Simulation summary

Compound  Case  Functional  Remark  Result
clean Cu(110)  reaction RuO4 → RuO3* + O*, surface cell area 1.08 nm²  r2SCAN+rVV10  -  atoms-in-molecules (AIM) charge of the reacting Ru atom at the transition state 1.45 e; atoms-in-molecules (AIM) charge of the reacting O atom at the transition state -1.06 e
methylated amorphous SiO₂ with 2.8 Si-CH₃/nm² and 1.4 OH/nm² (model of SiOCH)  reaction O-H* + AlHMe2 → O-AlHMe* + CH4 (AlHMe2 = hydridodimethylaluminium) at a full inhibitor layer of (dimethylamino)trimethylsilane (bound by SiMe3(NMe2) + H* → SiC3H9* + C2H7N; 0.7 per nm²), surface cell area 1.45 nm²  rev-vdW-DF2//r2SCAN+rVV10  not checked against measurements; one patch of a glass that a learned potential made; the slab may have a lower form  transition-state energy relative to the separated reactants 0.68 eV; reaction barrier from the adsorbed state 1.44 eV; inhibitor-induced shift in transition-state energy (inhibited minus uninhibited surface, each at its best site) 1.17 eV; energy of the adsorbed products relative to the separated reactants -1.44 eV; overall reaction energy, separated reactants to separated products -1.10 eV